DFT results

VPd3 (Pm-3m), Zr substituting for V, 1 in 8
functional: DFT (PBEsol)
remark: not the ground state
near-Fermi-level density of states (DOS, window half-width ≈ 0.4 eV): 0.918 states/eV per atom
DOS spin polarization near EF: 73.43 %
total spin magnetic moment of the cell: 8.173 μB
highest spin moment of any atom: 1.392 μB

HfFe4Pd (#216), neutral Pd on the Hf site (Pd_Hf), supercell of 24 atoms
functional: PBEsol+DMFT
maximum long-time d-shell magnetic moment in the paramagnetic phase: 1.756 μB
maximum instantaneous local moment of a d shell: 2.353 μB

In7N3P3As (#8), Si atom occupying an In lattice site (Si_In) (site 1 of 7), x_Si = 14.3%
functional: OFR2
near-Fermi-level density of states (DOS, window half-width ≈ 0.4 eV): 0.167 states/eV per atom

Ti2W(010) (#11), 8.9 Å thick film
functional: r²SCAN+SOC
near-Fermi-level density of states (DOS, window half-width ≈ 0.2 eV): 1.178 states/eV per atom

WCo4NiSi9 (#160), neutral Co-site vacancy (V_Co) (site 1 of 4), relative to the pure elements, supercell of 45 atoms
functional: hybrid DFT (HSE06)
remark: doubtful: it includes the strain energy of another functional's geometry
energy of formation: 2.31 eV

Ba2Pt4NiGe3 (#115), neutral Ni on the Ge site (Ni_Ge) (4-fold site), relative to the pure elements, supercell of 30 atoms
functional: MACE-MPA-0 (machine-learned potential)
energy of formation: 1.28 eV

In2Al3P2Sb3 (Cm), neutral O interstitial, 30-atom cell, from the pure elements
functional: r²SCAN+rVV10
remark: doubtful: it includes the strain energy of another functional's geometry
energy of formation: -3.29 eV

ScNbCo2(110) (#123), 8.6 Å thick film
functional: DFT (r2SCAN)
remark: doubtful: it includes the strain energy of another functional's geometry
surface energy per unit area: 2.04 J/m²